Simulation summary

Formula  Case  Theory  Remark  Result
the gas-phase protolysis PtF6 + HN(CH3)2 → Pt(N(CH3)2)F5 + HF  -  ωB97X-D3(BJ)  -  triplet-path activation entropy from the free reactants (298 K, 1 bar) -125.4 J/(mol K); zero-point correction to the triplet barrier height measured from the separated reactants -8.3 kJ mol⁻¹
the gas-phase abstraction Cu(dmap)2 + OH → Cu(CH3N(CH3)CHCH(CH3)O)(dmap) + H2O  dmap: 1-dimethylamino-2-propoxide  ωB97X-D3(BJ)  spin-contaminated  ΔS‡ (298 K, 1 bar, singlet path, vs. separated reactants) -158.0 J/(mol K); ZPE contribution to ΔH‡ relative to the separated reactants on the singlet surface -2.7 kJ mol⁻¹
gas-phase proton-transfer reaction SiF4 + CH3CH(CH3)OH → SiF3OCH(CH3)2 + HF  -  ωB97X-D3(BJ)  -  ΔS‡ (298 K, 1 bar, singlet path, vs. separated reactants) -165.0 J/(mol K); ZPE contribution to ΔH‡ relative to the separated reactants on the singlet surface -4.0 kJ mol⁻¹
reaction of Cu(iPr-amd) with NH2 in the gas phase to form Cu(CH3CH(CH3)NC(CH3)NC(CH3)CH3) + NH3  iPr-amd: N,N'-diisopropylacetamidinate  ωB97X-D3(BJ)  -  entropy of activation at 298 K with respect to the free reactants (doublet channel, 1 bar standard state) -162.1 J/(mol K); ZPE(TS) − ΣZPE(isolated reactants) for the doublet path 5.5 kJ mol⁻¹